Computed values

Within r²SCAN+rVV10, a Si atom (in C8H11O2Si; bonded to 2 O and C, and to O of the surface) of reacted SiPh(OMe)3 (split into C8H11O2Si (on O) and CH3O (on Si)) on dried amorphous SiO2, with strained, exposed Si and 1.4 free OH per nm² (coverage 0.69 per nm²) (remark: one small patch, and a learned potential made the glass; the surface is metastable, as it has a lower form; other products may be lower) is found to have a minimum bond distance r_min(Si–O) of 1.62 Å, a d_max(Si–O) of 1.63 Å, a Si-C bond distance of 1.85 Å, an adsorbate–substrate bond distance d(Si–O) of 1.63 Å and a vertical offset Δz from the highest non-H atom of the pre-adsorption surface of 1.6 Å.